Relaxed structures from a DFT study of Sc on Si's site next to interstitial H in SiC (P63mc)

They can include metastable forms and reference structures, such as a clean host or a free molecule. Learned potentials proposed many of the starting structures, and made any amorphous part.

A periodic cell (C80HScSi79, charge -2), relaxed in HSE06:
161
Lattice="-6.1558 10.6622 0 7.6948 -2.6655 -10.0772 -12.3116 -5.3311 0" pbc="T T T"
Si 4.587 -2.683 -10.062
Si -3.079 5.379 -10.064
H 3.062 -3.541 -9.452
C -6.152 -5.325 -8.187
C -3.079 -5.332 -8.192
C -7.696 -2.658 -8.185
C -4.624 -2.663 -8.188
C -1.55 -2.666 -8.194
C 4.66 -2.646 -8.157
C -9.233 -0.002 -8.186
C -6.156 0.001 -8.19
C -3.077 0.001 -8.19
C -0.002 0.007 -8.19
C 3.081 0 -8.19
C -10.76 2.663 -8.184
C -7.694 2.66 -8.186
C -4.619 2.663 -8.188
C -1.532 2.665 -8.185
C 1.538 2.664 -8.191
C -6.157 5.331 -8.195
C -3.072 5.291 -8.16
C 0.001 5.333 -8.189
C 1.502 -2.642 -7.979
Si -4.617 -6.22 -7.559
Si -6.158 -3.553 -7.56
Si -3.078 -3.552 -7.566
Si -7.693 -0.885 -7.554
Si -4.617 -0.885 -7.56
Si -1.532 -0.892 -7.566
Si 4.622 -0.887 -7.552
Si -9.231 1.776 -7.555
Si -6.152 1.776 -7.558
Si -3.074 1.781 -7.563
Si -0.003 1.773 -7.559
Si 3.076 1.772 -7.564
Si -7.69 4.445 -7.565
Si -4.614 4.445 -7.56
Si -1.541 4.438 -7.55
Si 1.534 4.441 -7.562
Si -3.087 7.117 -7.62
Si -0.004 -3.547 -7.534
Si 1.532 -0.888 -7.529
Si 0.008 7.114 -7.55
C -7.695 -6.213 -5.652
C -9.239 -3.552 -5.671
C -6.158 -3.553 -5.667
C -3.079 -3.556 -5.674
C -10.775 -0.892 -5.667
C -7.691 -0.884 -5.661
C -4.617 -0.886 -5.665
C -1.531 -0.893 -5.67
C -12.302 1.774 -5.652
C -9.232 1.776 -5.662
C -6.154 1.776 -5.663
C -3.076 1.779 -5.669
C -0.004 1.778 -5.661
C -10.774 4.443 -5.661
C -7.698 4.442 -5.67
C -1.534 4.44 -5.653
C -4.62 4.451 -5.666
C -3.058 7.103 -5.662
C 1.541 -0.861 -5.631
C -6.177 7.093 -5.638
Si -7.703 -2.668 -5.051
Si -4.615 2.679 -5.051
Si -4.609 7.993 -5.069
Si -9.234 -5.325 -5.028
Si -6.157 -5.328 -5.033
Si -4.612 -2.667 -5.048
Si -1.539 -2.671 -5.038
Si -12.312 -0.001 -5.035
Si -9.238 -0.003 -5.043
Si -6.152 0.003 -5.016
Si -3.068 -0.003 -5.049
Si 0.001 0.003 -5.028
Si -10.77 2.665 -5.033
Si -7.693 2.67 -5.044
Si -1.541 2.666 -5.034
Si 1.535 2.663 -5.041
Si -9.233 5.333 -5.04
Si -6.16 5.329 -5.032
Si -3.075 5.344 -5.044
Si -1.542 7.992 -5.041
C -10.779 -2.669 -3.151
C -7.714 -2.676 -3.181
C -4.603 -2.67 -3.178
C -9.248 -0.006 -3.168
C -3.062 -0.007 -3.177
C -7.694 2.678 -3.169
C -4.615 2.688 -3.181
C -9.232 5.335 -3.153
C -3.077 5.335 -3.15
C -7.69 7.995 -3.157
C -4.615 7.996 -3.159
C -9.232 -5.332 -3.143
C -12.315 -0.001 -3.147
C -6.153 0.001 -3.117
C -0.002 0.001 -3.142
C -13.844 2.671 -3.146
C -10.769 2.668 -3.144
C -1.543 2.662 -3.144
C -12.307 5.338 -3.144
C -6.156 5.329 -3.145
Si -10.773 -4.446 -2.514
Si -7.697 -4.444 -2.511
Si -12.317 -1.779 -2.515
Si -9.235 -1.778 -2.525
Si -6.161 -1.826 -2.535
Si -3.07 -1.778 -2.528
Si -13.854 0.894 -2.519
Si -10.777 0.887 -2.512
Si -7.729 0.908 -2.517
Si -4.571 0.92 -2.536
Si -1.541 0.883 -2.497
Si -15.392 3.55 -2.522
Si -12.309 3.561 -2.514
Si -9.229 3.561 -2.512
Si -6.153 3.551 -2.522
Si -3.079 3.562 -2.514
Si -10.766 6.23 -2.501
Si -7.693 6.221 -2.518
Si -4.617 6.222 -2.522
Si -6.152 8.883 -2.522
C -6.186 -2.032 -0.738
C -7.892 0.998 -0.702
C -4.397 1.044 -0.738
C -9.192 8.866 -0.657
C -10.764 -4.447 -0.621
C -12.315 -1.777 -0.622
C -9.241 -1.779 -0.632
C -13.857 0.906 -0.624
C -10.819 0.887 -0.621
C -1.51 0.877 -0.61
C -15.397 3.539 -0.624
C -12.31 3.562 -0.621
C -9.245 3.588 -0.62
C -6.154 3.553 -0.628
C -3.052 3.606 -0.619
C -13.877 6.174 -0.62
C -10.753 6.22 -0.614
C -7.688 6.217 -0.624
C -4.621 6.219 -0.624
C -6.144 8.883 -0.624
Sc -6.105 -0.023 -0.059
Si -10.772 -2.666 -0.006
Si -7.702 -2.705 -0.022
Si -15.384 0.023 0
Si -12.333 0.002 -0.001
Si -9.26 0.017 -0.017
Si -13.847 2.674 -0.003
Si -10.772 2.67 -0.006
Si -7.72 2.673 -0.014
Si -4.581 2.691 -0.019
Si -1.541 2.655 -0.004
Si -18.46 5.332 0
Si -15.396 5.31 0
Si -12.3 5.344 -0.005
Si -9.239 5.344 0
Si -6.158 5.324 -0.006
Si -7.689 7.996 -0.01
Si -4.619 7.99 -0.001

A periodic cell (C80HScSi79, charge -1, net moment 1 μB), relaxed in HSE06:
161
Lattice="-6.1558 10.6622 0 7.6948 -2.6655 -10.0772 -12.3116 -5.3311 0" pbc="T T T"
Si 0.005 -5.323 -10.059
Si -1.538 -2.667 -10.076
Si -6.149 -0.008 -10.059
Si -4.605 2.666 -10.06
Si 3.068 5.318 -10.054
Si 3.071 0.005 -10.03
C -6.147 -5.324 -8.199
C -3.073 -5.335 -8.196
C -4.613 -2.663 -8.19
C -1.538 -2.666 -8.185
C 1.531 -2.699 -8.224
C 4.614 -2.672 -8.2
C -7.669 -2.642 -8.223
C -9.241 -0.005 -8.171
C -6.15 0.005 -8.179
C -3.087 0.002 -8.191
C -0.035 0.008 -8.224
C -10.773 2.667 -8.191
C -7.698 2.662 -8.187
C -4.611 2.666 -8.177
C -1.543 2.667 -8.195
C 1.513 2.686 -8.224
C -6.157 5.328 -8.178
C -3.08 5.33 -8.191
C -0.008 5.335 -8.193
C 3.058 0.012 -8.101
Si -4.612 -6.218 -7.555
Si -6.155 -3.551 -7.562
Si -3.077 -3.557 -7.56
Si -4.619 -0.887 -7.551
Si -1.554 -0.887 -7.551
Si 1.447 -0.943 -7.591
Si -9.238 1.776 -7.552
Si -6.153 1.782 -7.552
Si -3.076 1.776 -7.552
Si -0.002 1.776 -7.569
Si 3.079 1.882 -7.59
Si -7.696 4.437 -7.556
Si -4.615 4.444 -7.551
Si -1.541 4.443 -7.558
Si -3.081 7.109 -7.562
Si -0.004 7.108 -7.554
Si -0.005 -3.564 -7.546
Si -7.689 -0.879 -7.545
Si 4.655 -0.908 -7.54
Si 1.524 4.448 -7.546
C -9.217 -3.209 -5.792
C 1.241 -1.078 -5.792
C -7.544 -6.3 -5.701
C -3.082 -3.557 -5.666
C -6.156 -3.548 -5.667
C -10.807 -0.852 -5.658
C -4.632 -0.884 -5.658
C -1.602 -0.885 -5.66
C -7.663 -0.829 -5.653
C -12.311 1.762 -5.661
C -9.237 1.779 -5.66
C -6.145 1.798 -5.659
C -3.078 1.777 -5.658
C 0.002 1.772 -5.678
C -10.741 4.448 -5.662
C -7.696 4.424 -5.662
C -4.612 4.443 -5.658
C -1.543 4.44 -5.662
C -6.188 7.046 -5.653
C -3.083 7.107 -5.665
Sc 2.901 0.099 -5.408
Si -7.681 -2.609 -5.054
Si -4.66 7.956 -5.053
Si -6.14 -5.34 -5.047
Si -4.62 -2.665 -5.045
Si -1.546 -2.667 -5.046
Si -10.772 -2.633 -5.047
Si -9.242 0.002 -5.045
Si -6.146 0.03 -5.033
Si -3.103 0.001 -5.033
Si -0.037 -0.021 -5.048
Si -13.838 2.667 -5.046
Si -10.779 2.668 -5.045
Si -7.699 2.66 -5.038
Si -4.609 2.674 -5.036
Si -1.531 2.66 -5.042
Si -9.221 5.329 -5.044
Si -6.167 5.3 -5.035
Si -3.075 5.333 -5.039
Si -0.008 5.34 -5.039
H -8.572 -5.718 -3.87
C -10.763 -2.654 -3.155
C -4.613 -2.665 -3.154
C -9.233 0 -3.153
C -0.01 -0.017 -3.156
C -10.777 2.665 -3.153
C -9.229 5.331 -3.155
C -7.695 7.994 -3.155
C -7.69 -2.666 -3.148
C -12.311 -0.004 -3.149
C -6.149 0.008 -3.142
C -3.083 0.004 -3.142
C -13.85 2.658 -3.143
C -7.695 2.665 -3.147
C -4.614 2.667 -3.146
C -1.534 2.662 -3.147
C -12.301 5.335 -3.143
C -6.157 5.32 -3.145
C -3.075 5.327 -3.145
C -4.616 7.991 -3.146
C -9.151 -5.38 -2.98
Si -10.755 -4.455 -2.615
Si -12.302 -1.78 -2.519
Si -9.232 -1.776 -2.519
Si -6.151 -1.774 -2.525
Si -3.075 -1.776 -2.523
Si -13.842 0.883 -2.522
Si -10.772 0.885 -2.523
Si -7.697 0.887 -2.522
Si -4.614 0.897 -2.506
Si -1.534 0.882 -2.517
Si -6.153 3.548 -2.511
Si -3.076 3.549 -2.511
Si -12.314 3.555 -2.515
Si -9.238 3.555 -2.527
Si -10.763 6.22 -2.523
Si -7.695 6.22 -2.527
Si -4.619 6.213 -2.52
Si -6.157 8.881 -2.518
Si -7.64 -4.418 -2.443
Si -15.386 3.492 -2.44
C -10.766 -4.449 -0.662
C -12.309 -1.778 -0.626
C -9.229 -1.778 -0.621
C -6.153 -1.782 -0.634
C -13.84 0.889 -0.631
C -10.771 0.889 -0.625
C -7.698 0.887 -0.631
C -4.618 0.899 -0.608
C -1.538 0.89 -0.624
C -15.393 3.527 -0.573
C -12.316 3.558 -0.618
C -9.244 3.558 -0.637
C -6.158 3.551 -0.615
C -3.084 3.551 -0.61
C -13.832 6.231 -0.575
C -10.77 6.221 -0.626
C -7.702 6.224 -0.637
C -4.619 6.216 -0.627
C -9.235 8.887 -0.63
C -6.155 8.881 -0.62
Si -12.303 -5.328 -0.011
Si -13.846 -2.665 -0.001
Si -10.769 -2.678 -0.014
Si -15.379 0.007 -0.015
Si -12.307 -0.003 -0.002
Si -6.158 -0.01 -0.016
Si -3.077 0 -0.002
Si -10.776 2.666 -0.001
Si -7.711 2.668 -0.016
Si -15.392 5.329 -0.001
Si -9.235 5.333 -0.005
Si -6.168 5.337 -0.015
Si -10.771 7.997 -0.002
Si -7.698 7.999 -0.002

A periodic cell (C80HScSi79), relaxed in HSE06:
161
Lattice="-6.1558 10.6622 0 7.6948 -2.6655 -10.0772 -12.3116 -5.3311 0" pbc="T T T"
Si -1.54 -2.673 -10.072
Si 4.616 -2.665 -10.071
Si -9.229 0.002 -10.073
Si -10.769 2.664 -10.072
Si -1.539 2.662 -10.075
Si -3.083 5.331 -10.069
C -6.155 -5.332 -8.188
C -3.082 -5.349 -8.206
C -7.698 -2.664 -8.192
C -4.632 -2.663 -8.206
C -1.54 -2.687 -8.154
C 1.554 -2.663 -8.205
C 4.623 -2.663 -8.185
C -9.23 0 -8.185
C -6.158 0 -8.191
C -3.093 0.003 -8.215
C 0.015 0.006 -8.215
C 3.082 0.002 -8.189
C -10.772 2.663 -8.187
C -7.696 2.664 -8.191
C -4.625 2.665 -8.196
C -1.542 2.659 -8.18
C 1.548 2.671 -8.19
C -6.156 5.315 -8.207
C -3.081 5.327 -8.181
C 0 5.328 -8.189
Si -1.538 -0.884 -7.677
Si -4.619 -6.228 -7.553
Si -6.165 -3.555 -7.557
Si -3.127 -3.588 -7.564
Si 0.047 -3.585 -7.564
Si -7.696 -0.89 -7.557
Si -4.624 -0.895 -7.568
Si 1.547 -0.893 -7.568
Si 4.621 -0.889 -7.556
Si -9.233 1.777 -7.557
Si -6.161 1.776 -7.559
Si -3.097 1.786 -7.567
Si 0.017 1.791 -7.568
Si 3.08 1.779 -7.557
Si -7.696 4.441 -7.561
Si -4.62 4.439 -7.553
Si -1.538 4.443 -7.556
Si 1.542 4.449 -7.558
Si -3.068 7.107 -7.555
Si 0.003 7.104 -7.557
H -1.539 0.504 -6.224
C -1.536 -0.499 -5.816
C -7.691 -6.222 -5.663
C -3.249 -3.65 -5.73
C -9.243 -3.552 -5.662
C -6.199 -3.555 -5.663
C -10.764 -0.872 -5.663
C -7.701 -0.889 -5.662
C -4.631 -0.899 -5.666
C 1.553 -0.896 -5.668
C -12.303 1.767 -5.663
C -9.229 1.78 -5.662
C -6.16 1.776 -5.663
C -3.109 1.808 -5.655
C 0.031 1.819 -5.655
C -10.788 4.409 -5.66
C -7.695 4.445 -5.667
C -4.611 4.427 -5.661
C -1.536 4.444 -5.662
C -5.991 7.022 -5.73
C -3.036 7.108 -5.662
Sc -1.544 -2.561 -5.167
Si -9.22 -5.331 -5.04
Si -6.156 -5.335 -5.043
Si -7.712 -2.665 -5.036
Si -4.654 -2.693 -5.044
Si -10.755 -2.634 -5.034
Si -12.309 0.001 -5.039
Si -9.23 0.01 -5.039
Si -6.171 0 -5.038
Si -3.17 0.055 -5.005
Si 0.095 0.06 -5.006
Si -13.831 2.663 -5.04
Si -10.774 2.652 -5.038
Si -7.696 2.672 -5.041
Si -4.633 2.681 -5.034
Si -1.541 2.684 -5.028
Si -9.257 5.316 -5.048
Si -6.141 5.328 -5.047
Si -3.077 5.331 -5.042
Si -4.581 7.972 -5.045
C -9.232 -5.332 -3.153
C -13.847 2.666 -3.153
C -12.311 5.331 -3.153
C -9.235 5.331 -3.152
C -6.157 5.334 -3.152
C -3.078 5.331 -3.152
C -4.612 7.997 -3.151
C -10.769 -2.661 -3.146
C -7.699 -2.664 -3.148
C -4.622 -2.667 -3.149
C -12.311 -0.001 -3.149
C -9.233 0.002 -3.15
C -6.158 0 -3.148
C -3.084 -0.003 -3.139
C 0.006 -0.001 -3.141
C -10.772 2.661 -3.148
C -7.694 2.667 -3.149
C -4.62 2.667 -3.147
C -1.54 2.666 -3.146
C -7.696 8.005 -3.024
Si -10.763 -4.44 -2.513
Si -7.693 -4.444 -2.523
Si -12.311 -1.776 -2.517
Si -9.232 -1.773 -2.515
Si -6.156 -1.78 -2.518
Si -3.077 -1.79 -2.495
Si -13.852 0.89 -2.524
Si -10.772 0.887 -2.519
Si -7.697 0.89 -2.519
Si -4.625 0.894 -2.511
Si -1.539 0.889 -2.516
Si -15.387 3.551 -2.521
Si -12.312 3.555 -2.526
Si -9.234 3.558 -2.524
Si -6.156 3.563 -2.523
Si -3.081 3.557 -2.518
Si -10.771 6.219 -2.52
Si -7.697 6.23 -2.513
Si -4.619 6.221 -2.522
Si -6.157 8.873 -2.497
C -10.77 -4.445 -0.627
C -12.313 -1.779 -0.626
C -9.235 -1.778 -0.62
C -6.158 -1.778 -0.625
C -13.854 0.89 -0.631
C -10.773 0.884 -0.622
C -7.696 0.887 -0.621
C -4.615 0.892 -0.624
C -1.538 0.885 -0.624
C -15.387 3.554 -0.626
C -12.317 3.556 -0.634
C -9.235 3.552 -0.628
C -6.149 3.558 -0.631
C -3.076 3.555 -0.624
C -13.851 6.217 -0.632
C -10.772 6.219 -0.621
C -7.696 6.206 -0.609
C -4.617 6.222 -0.626
C -9.249 8.891 -0.602
C -6.142 8.89 -0.604
Si -10.774 -2.672 -0.006
Si -7.694 -2.672 -0.008
Si -12.32 0 -0.009
Si -6.15 0 -0.007
Si -13.852 2.666 -0.005
Si -10.783 2.669 -0.023
Si -7.685 2.672 -0.023
Si -4.614 2.669 -0.002
Si -1.538 2.664 0
Si -15.388 5.329 -0.002
Si -12.314 5.332 -0.008
Si -6.154 5.333 -0.002
Si -3.08 5.333 -0.003
Si -7.695 7.995 -0.008

A periodic cell (C80HScSi79, charge -2), relaxed in HSE06:
161
Lattice="-6.1558 10.6622 0 7.6948 -2.6655 -10.0772 -12.3116 -5.3311 0" pbc="T T T"
Si -6.156 -5.33 -10.073
Si 0.004 -5.322 -10.058
Si -1.539 -2.669 -10.075
Si -6.151 -0.009 -10.059
Si -4.607 2.667 -10.06
Si 3.066 5.317 -10.051
Si 3.069 0.005 -10.035
C -6.151 -5.326 -8.194
C -3.075 -5.335 -8.2
C -4.613 -2.663 -8.19
C -1.537 -2.665 -8.185
C 1.532 -2.7 -8.231
C 4.612 -2.67 -8.198
C -7.667 -2.644 -8.229
C -9.242 -0.009 -8.168
C -6.149 0.003 -8.178
C -3.085 0.001 -8.191
C -0.034 0.008 -8.228
C -10.773 2.665 -8.196
C -7.699 2.661 -8.191
C -4.611 2.665 -8.177
C -1.546 2.667 -8.202
C 1.512 2.684 -8.227
C -6.156 5.328 -8.176
C -3.08 5.328 -8.192
C -0.008 5.333 -8.192
C 3.056 0.012 -8.113
Si -4.613 -6.22 -7.558
Si -6.156 -3.551 -7.561
Si -3.076 -3.559 -7.562
Si 1.452 -0.941 -7.593
Si -9.241 1.775 -7.554
Si -6.156 1.781 -7.555
Si -3.074 1.775 -7.551
Si -0.005 1.777 -7.568
Si 3.08 1.876 -7.593
Si -7.699 4.436 -7.558
Si -4.615 4.443 -7.55
Si -1.541 4.44 -7.557
Si -3.082 7.109 -7.562
Si -0.004 7.108 -7.555
Si -0.003 -3.562 -7.545
Si -7.69 -0.883 -7.544
Si -4.616 -0.888 -7.549
Si -1.549 -0.885 -7.543
Si 4.644 -0.903 -7.532
Si 1.524 4.442 -7.537
C -9.208 -3.205 -5.806
C 1.242 -1.088 -5.807
C -7.559 -6.294 -5.694
C -3.079 -3.556 -5.667
C -6.153 -3.547 -5.667
C -10.805 -0.869 -5.654
C -4.628 -0.884 -5.658
C -1.587 -0.879 -5.656
C -7.66 -0.831 -5.652
C -12.312 1.76 -5.662
C -9.239 1.775 -5.66
C -6.147 1.798 -5.661
C -3.079 1.777 -5.658
C -0.013 1.78 -5.688
C -10.743 4.447 -5.664
C -7.697 4.422 -5.664
C -4.612 4.441 -5.657
C -1.544 4.439 -5.662
C -6.187 7.044 -5.654
C -3.084 7.104 -5.666
Sc 2.864 0.12 -5.353
Si -7.682 -2.612 -5.056
Si -4.659 7.958 -5.054
Si -6.146 -5.34 -5.048
Si -4.617 -2.666 -5.045
Si -1.541 -2.66 -5.046
Si -9.246 -0.007 -5.046
Si -6.144 0.029 -5.034
Si -3.094 0 -5.033
Si 0.005 0.002 -5.024
Si 1.54 2.649 -5.023
Si -13.841 2.668 -5.046
Si -10.781 2.666 -5.046
Si -7.702 2.657 -5.04
Si -4.609 2.67 -5.036
Si -1.531 2.659 -5.043
Si -9.223 5.329 -5.046
Si -6.168 5.3 -5.037
Si -3.073 5.333 -5.038
Si -0.005 5.333 -5.039
H -8.547 -5.735 -3.861
C -4.612 -2.664 -3.154
C -9.23 0.002 -3.154
C -10.779 2.663 -3.153
C -9.228 5.328 -3.157
C -7.696 7.989 -3.156
C -7.693 -2.667 -3.148
C -10.766 -2.625 -3.14
C -12.314 -0.003 -3.15
C -6.151 0.007 -3.143
C -3.088 0.004 -3.144
C -0.037 -0.029 -3.141
C -13.85 2.653 -3.143
C -7.695 2.666 -3.149
C -4.616 2.667 -3.147
C -1.534 2.661 -3.146
C -12.296 5.335 -3.144
C -6.157 5.32 -3.147
C -3.077 5.326 -3.145
C -4.617 7.993 -3.146
C -9.122 -5.398 -2.964
Si -10.742 -4.463 -2.745
Si -12.299 -1.776 -2.513
Si -9.239 -1.773 -2.515
Si -6.153 -1.776 -2.528
Si -3.071 -1.773 -2.524
Si -13.841 0.882 -2.528
Si -10.774 0.879 -2.525
Si -7.699 0.887 -2.527
Si -4.616 0.895 -2.511
Si -1.538 0.875 -2.511
Si -6.153 3.549 -2.514
Si -3.076 3.548 -2.513
Si -12.317 3.556 -2.516
Si -9.241 3.553 -2.53
Si -10.762 6.22 -2.528
Si -7.696 6.218 -2.531
Si -4.619 6.214 -2.521
Si -6.164 8.885 -2.514
Si -7.637 -4.422 -2.437
Si -15.382 3.491 -2.434
C -10.767 -4.449 -0.687
C -12.317 -1.778 -0.62
C -9.228 -1.778 -0.618
C -6.153 -1.783 -0.637
C -13.841 0.89 -0.635
C -10.772 0.887 -0.626
C -7.699 0.887 -0.634
C -4.62 0.898 -0.612
C -1.543 0.894 -0.618
C -15.395 3.524 -0.568
C -12.317 3.557 -0.618
C -9.246 3.558 -0.64
C -6.161 3.551 -0.619
C -3.087 3.552 -0.613
C -13.831 6.232 -0.571
C -10.771 6.222 -0.63
C -7.704 6.224 -0.641
C -4.62 6.215 -0.628
C -9.235 8.887 -0.629
C -6.155 8.879 -0.617
Si -12.294 -5.321 -0.024
Si -10.772 -2.691 -0.027
Si -15.379 0.007 -0.019
Si -12.309 -0.005 -0.002
Si -6.158 -0.011 -0.02
Si -3.077 0.003 0
Si -10.777 2.665 -0.001
Si -7.712 2.668 -0.017
Si -15.406 5.335 -0.013
Si -9.237 5.333 -0.01
Si -6.17 5.337 -0.016
Si -10.771 7.998 -0.004
Si -7.697 7.999 -0.001

A periodic cell (C80HScSi79, charge -1, net moment 1 μB), relaxed in HSE06:
161
Lattice="-6.1558 10.6622 0 7.6948 -2.6655 -10.0772 -12.3116 -5.3311 0" pbc="T T T"
H 2.92 -3.444 -9.326
C -6.15 -5.329 -8.189
C -3.075 -5.332 -8.196
C -7.693 -2.66 -8.186
C -4.62 -2.665 -8.188
C -1.54 -2.668 -8.202
C 4.649 -2.659 -8.166
C -9.231 -0.003 -8.187
C -6.154 0.001 -8.19
C -3.075 -0.001 -8.191
C 0.004 -0.001 -8.198
C 3.089 0.002 -8.194
C -10.759 2.663 -8.187
C -7.692 2.659 -8.188
C -4.614 2.663 -8.189
C -1.53 2.663 -8.187
C 1.541 2.662 -8.194
C -6.154 5.324 -8.199
C -3.067 5.309 -8.169
C 0.004 5.331 -8.189
C 1.547 -2.669 -8.021
Si -4.612 -6.22 -7.561
Si -6.155 -3.555 -7.559
Si -3.075 -3.554 -7.567
Si 0.001 -3.562 -7.554
Si -7.69 -0.886 -7.554
Si -4.616 -0.886 -7.558
Si -1.53 -0.893 -7.568
Si 1.549 -0.885 -7.55
Si 4.625 -0.888 -7.555
Si -9.229 1.775 -7.557
Si -6.151 1.775 -7.557
Si -3.072 1.777 -7.563
Si 0.003 1.771 -7.561
Si 3.08 1.775 -7.564
Si -7.69 4.442 -7.567
Si -4.612 4.443 -7.56
Si -1.534 4.435 -7.552
Si 1.538 4.438 -7.564
Si 0.014 7.109 -7.552
Si -3.064 7.104 -7.533
C -7.69 -6.219 -5.657
C -9.235 -3.555 -5.671
C -6.155 -3.554 -5.667
C -3.074 -3.554 -5.675
C -10.775 -0.894 -5.672
C -7.69 -0.885 -5.658
C -4.617 -0.885 -5.66
C -1.53 -0.893 -5.673
C 1.545 -0.876 -5.65
C -12.301 1.774 -5.656
C -9.231 1.776 -5.666
C -6.152 1.776 -5.66
C -3.074 1.777 -5.669
C 0.001 1.774 -5.664
C -10.77 4.443 -5.664
C -7.694 4.446 -5.675
C -4.615 4.449 -5.667
C -1.533 4.437 -5.657
C -6.163 7.099 -5.653
C -3.052 7.098 -5.632
Si -9.24 -0.005 -5.05
Si -3.067 -0.003 -5.05
Si -7.693 2.674 -5.052
Si -4.608 7.993 -5.053
Si -9.23 -5.329 -5.036
Si -6.152 -5.329 -5.037
Si -7.699 -2.669 -5.049
Si -4.61 -2.668 -5.049
Si -1.537 -2.668 -5.041
Si -6.154 0.003 -5.012
Si 0.004 -0.001 -5.037
Si -13.84 2.664 -5.029
Si -10.766 2.665 -5.036
Si -4.612 2.674 -5.05
Si -1.537 2.662 -5.037
Si 1.538 2.662 -5.043
Si -9.23 5.334 -5.044
Si -6.156 5.33 -5.039
Si -3.071 5.33 -5.032
Si 0.002 5.328 -5.038
C -10.776 -2.669 -3.154
C -7.709 -2.676 -3.175
C -4.603 -2.67 -3.174
C -12.317 -0.002 -3.151
C -9.255 -0.008 -3.177
C -3.06 -0.006 -3.174
C -7.697 2.687 -3.178
C -4.612 2.684 -3.174
C -9.232 5.337 -3.157
C -6.155 5.331 -3.151
C -7.691 7.997 -3.153
C -4.615 7.995 -3.155
C -9.232 -5.335 -3.149
C -6.159 0.005 -3.1
C 0.004 -0.002 -3.149
C -13.843 2.67 -3.142
C -10.77 2.668 -3.147
C -1.539 2.662 -3.147
C -12.307 5.335 -3.147
C -3.076 5.331 -3.146
Si -10.769 -4.446 -2.519
Si -7.697 -4.447 -2.516
Si -12.313 -1.779 -2.519
Si -9.235 -1.778 -2.529
Si -6.158 -1.827 -2.533
Si -3.075 -1.775 -2.525
Si -13.853 0.892 -2.517
Si -10.782 0.888 -2.518
Si -7.752 0.921 -2.54
Si -4.568 0.917 -2.533
Si -1.533 0.884 -2.51
Si -15.39 3.551 -2.52
Si -12.307 3.559 -2.513
Si -9.232 3.564 -2.518
Si -6.154 3.553 -2.528
Si -3.075 3.56 -2.514
Si -10.766 6.225 -2.512
Si -7.693 6.222 -2.521
Si -4.617 6.22 -2.521
Si -6.152 8.883 -2.521
C -6.171 -2.009 -0.716
C -7.942 1.027 -0.726
C -4.407 1.019 -0.715
C -10.759 -4.446 -0.625
C -12.311 -1.776 -0.625
C -9.236 -1.776 -0.635
C -13.861 0.903 -0.624
C -10.831 0.889 -0.625
C -1.495 0.884 -0.618
C -15.397 3.54 -0.625
C -12.313 3.56 -0.622
C -9.254 3.595 -0.625
C -6.156 3.551 -0.632
C -3.052 3.598 -0.621
C -13.872 6.178 -0.624
C -10.754 6.208 -0.619
C -7.691 6.222 -0.626
C -4.622 6.218 -0.625
C -9.22 8.883 -0.635
C -6.149 8.884 -0.624
Sc -6.195 0.029 -0.15
Si -10.77 -2.666 -0.008
Si -7.701 -2.705 -0.02
Si -15.386 0.02 0
Si -12.338 0.002 -0.001
Si -9.283 0.017 -0.022
Si -3.059 0.01 -0.001
Si -13.85 2.672 -0.002
Si -10.777 2.67 -0.006
Si -7.732 2.693 -0.019
Si -4.58 2.691 -0.016
Si -1.534 2.663 -0.004
Si -18.448 5.331 -0.001
Si -15.393 5.311 -0.001
Si -12.306 5.336 -0.004
Si -9.236 5.343 0.001
Si -6.158 5.326 -0.007
Si -10.776 7.993 -0.002
Si -7.692 7.999 -0.005
Si -4.62 7.989 -0.001
